compound, space group, system, functional, remark, "relaxation energy (charge 0, from the geometry of charge -1) [eV]", "Huang Rhys factor (charge 0, from the geometry of charge -1)", "effective phonon energy (charge 0, along the 0/-1 configuration coordinate) [meV]", "relaxation energy (charge -1, from the geometry of charge 0) [eV]", "Huang Rhys factor (charge -1, from the geometry of charge 0)", "effective phonon energy (charge -1, along the 0/-1 configuration coordinate) [meV]"
4H-SiC, P63mc, "Sc on Si's site next to vanadium (V, which isn't a vacancy) on Si's site, on the quasi-cubic site of Si and the quasi-cubic site of Si, net spin 0 μB at charge 0 and 1 μB at charge -1, in a metastable form at charge 0", DFT-HSE06, such values missed their lab check, 0.36, 4.1, 80, 0.36, 4.2, 78